{"formula": "NaErS2", "sg": "R-3m, no. 166", "case": "electron carriers", "xc": "r²SCAN + SOC", "Seebeck coefficient at 600 K and a carrier concentration of 1e+18 cm⁻³ [μV/K]": -626, "Seebeck coefficient at 600 K and a carrier concentration of 1e+19 cm⁻³ [μV/K]": -428, "Seebeck coefficient at 600 K and a carrier concentration of 1e+20 cm⁻³ [μV/K]": -236, "Seebeck coefficient at 600 K and a carrier concentration of 1e+21 cm⁻³ [μV/K]": -84}
{"formula": "In2GeS4", "sg": "C2/m", "case": "electrons", "xc": "r²SCAN + SOC", "remark": "The undoped crystal's own electrons and holes change the coefficient by 10 μV/K or more up to 10¹⁹ per cm³ at 900 K, and the second set's often at heavier doping and lower temperature too. Those values hang on the gap, and on giving electrons and holes the same relaxation time. r2SCAN usually makes a gap too narrow. HSE06 gives these bands a gap of 1.15 eV", "Seebeck coefficient at 600 K and a carrier concentration of 1e+18 cm⁻³ [μV/K]": -559, "Seebeck coefficient at 600 K and a carrier concentration of 1e+19 cm⁻³ [μV/K]": -366, "Seebeck coefficient at 600 K and a carrier concentration of 1e+20 cm⁻³ [μV/K]": -190, "Seebeck coefficient at 600 K and a carrier concentration of 1e+21 cm⁻³ [μV/K]": -61}
{"formula": "C2H8NNaO6P2", "sg": "P-1, no. 2", "case": "p-type transport", "xc": "HSE06 + SOC", "Seebeck coefficient at 600 K and a carrier concentration of 1e+18 cm⁻³ [μV/K]": 728, "Seebeck coefficient at 600 K and a carrier concentration of 1e+19 cm⁻³ [μV/K]": 530, "Seebeck coefficient at 600 K and a carrier concentration of 1e+20 cm⁻³ [μV/K]": 332, "Seebeck coefficient at 600 K and a carrier concentration of 1e+21 cm⁻³ [μV/K]": 139}
{"formula": "chalcopyrite Ga2AsP", "sg": "I-42d, no. 122", "case": "p-type transport", "xc": "HSE06 + SOC", "Seebeck coefficient at 600 K and a carrier concentration of 1e+18 cm⁻³ [μV/K]": 575, "Seebeck coefficient at 600 K and a carrier concentration of 1e+19 cm⁻³ [μV/K]": 379, "Seebeck coefficient at 600 K and a carrier concentration of 1e+20 cm⁻³ [μV/K]": 201, "Seebeck coefficient at 600 K and a carrier concentration of 1e+21 cm⁻³ [μV/K]": 77}
{"formula": "Lu2Si2O7", "sg": "C2/m", "case": "holes", "xc": "r²SCAN + SOC", "Seebeck coefficient at 600 K and a carrier concentration of 1e+18 cm⁻³ [μV/K]": 825, "Seebeck coefficient at 600 K and a carrier concentration of 1e+19 cm⁻³ [μV/K]": 626, "Seebeck coefficient at 600 K and a carrier concentration of 1e+20 cm⁻³ [μV/K]": 429, "Seebeck coefficient at 600 K and a carrier concentration of 1e+21 cm⁻³ [μV/K]": 236}
{"formula": "Ca5Ta4O15", "sg": "P-3m1, no. 164", "case": "p-type transport", "xc": "r²SCAN + SOC", "Seebeck coefficient at 600 K and a carrier concentration of 1e+18 cm⁻³ [μV/K]": 706, "Seebeck coefficient at 600 K and a carrier concentration of 1e+19 cm⁻³ [μV/K]": 508, "Seebeck coefficient at 600 K and a carrier concentration of 1e+20 cm⁻³ [μV/K]": 316, "Seebeck coefficient at 600 K and a carrier concentration of 1e+21 cm⁻³ [μV/K]": 164}
{"formula": "SiSe2", "sg": "P2_1/c, no. 14", "case": "electron carriers", "xc": "r²SCAN + SOC", "Seebeck coefficient at 600 K and a carrier concentration of 1e+18 cm⁻³ [μV/K]": -671, "Seebeck coefficient at 600 K and a carrier concentration of 1e+19 cm⁻³ [μV/K]": -473, "Seebeck coefficient at 600 K and a carrier concentration of 1e+20 cm⁻³ [μV/K]": -276, "Seebeck coefficient at 600 K and a carrier concentration of 1e+21 cm⁻³ [μV/K]": -94}
{"formula": "ScPt2Si", "sg": "Cmcm, no. 63", "case": "electron carriers", "xc": "r²SCAN + SOC", "remark": "The undoped crystal's own electrons and holes change the coefficient by 10 μV/K or more up to 10²¹ per cm³ at 300 K, up to 10²¹ at 600 K and up to 10²¹ at 900 K, and the second set's often at heavier doping and lower temperature too. Those values, of which some even have their sign reversed, hang on the overlap, and on giving electrons and holes the same relaxation time", "Seebeck coefficient at 600 K and a carrier concentration of 1e+18 cm⁻³ [μV/K]": 6, "Seebeck coefficient at 600 K and a carrier concentration of 1e+19 cm⁻³ [μV/K]": 6, "Seebeck coefficient at 600 K and a carrier concentration of 1e+20 cm⁻³ [μV/K]": 6, "Seebeck coefficient at 600 K and a carrier concentration of 1e+21 cm⁻³ [μV/K]": 5}